Calculated properties

compound  space group  method  ΔH_mix relative to AgZnGaS3 (Cm) and AgZnInS3 (Cm) [meV atom⁻¹]
ordered AgZnIn0.5Ga0.5S3  P1, No. 1  vdW-DF2  1.762